Within r²SCAN+D3(BJ), a freestanding sheet of Sc2Se3 (scandium(III) selenide) (No. 164) (1 layer) is found to have a formation energy from the elements of -1.87 eV/atom.
Within r²SCAN+D4, LaSeS (No. 8) (remark: doubtful: it includes the strain energy of another functional's geometry) is found to have a formation energy referenced to the Immm phases of LaSe2 and LaS2 of 16.35 meV atom⁻¹.
Within DFT-r2SCAN, a neutral Co-on-Pd antisite (next to 4 Fe, 6 Ni and 2 Pd) in Fe3CoPd2Ni6 (Pm) (24-atom cell) is found to have a D(E) averaged from about 0.4 eV below to about 0.4 eV above EF of 0.559 states/eV per atom, a spin polarisation in the vicinity of the Fermi level of -49.42 %, a total magnetization of the cell of 33.92 μB and a largest single-site spin moment (m_max) of 3.251 μB.
A thin (10-10)-oriented layer of hafnium rhodium arsenide HfRhAs (about 11 Å thick (on the ordered crystal's own axes), with Cr for the outermost Hf) was studied in DFT-r2SCAN, where its workfunction equals 4.37 eV.
Within DFT-PBEsol, a germanium atom occupying an aluminum lattice site in scandium aluminate perovskite (No. 62) (25% Ge) (remark: doubtful) is found to have a total magnetization of the cell of 0.301 μB and a largest single-site spin moment (m_max) of 0.080 μB.
B substituting for C in Ti2CSb (R-3m) (1 in 7) was studied in LDA+SOC (remark: doubtful: it includes the strain energy of another functional's geometry), where its substitutional energy equals 0.86 eV.
The (100) surface of calcium palladium antimonide Ca2Pd3Sb2 (No. 12) (14.9 Å film) was studied in DFT-r2SCAN, where its workfunction equals 3.63 eV.
Co substituting for Ga in rock-salt GaN (Fm-3m) (25% Co) was studied in DFT-PBEsol (remark: doubtful: the moment doesn't fit the electron count, so bands are partly filled on this k-mesh), where its total magnetization of the cell equals 0.774 μB and its largest single-site spin moment (m_max) equals 0.760 μB.
Within HISS, the (010) surface of GdSi (gadolinium monosilicide) (No. 62) (3.8 Å film) is found to have a calculated bandgap energy of 0.20 eV.
Within optB86b-vdW, CdSn2SeTe2 (No. 5) is found to have a D(E) averaged from about 0.4 eV below to about 0.4 eV above EF of 0.237 states/eV per atom.
Within DFT-r2SCAN, a magnesium atom occupying an indium lattice site in copper indium manganese selenide Cu2InMnSe4 (No. 121) (1 in 4) is found to have a D(E) averaged from about 0.4 eV below to about 0.4 eV above EF of 0.412 states/eV per atom, a spin polarisation in the vicinity of the Fermi level of 62.07 %, a total magnetization of the cell of 15 μB and a largest single-site spin moment (m_max) of 4.207 μB.
the Mo-Ir compound MoIr7 (No. 225) was studied in SCAN, where its D(E) averaged from about 0.4 eV below to about 0.4 eV above EF equals 0.709 states/eV per atom.